We ran ωB97M-V//ωB97X-D3(BJ) on the gas-phase dissociative ionization e⁻ + AlMe(NEt2) → AlMe⁺ + NEt2 + 2 e⁻ (remark: not checked against measurements) and found that its thermochemical threshold energy at 0 K is 9.90 eV.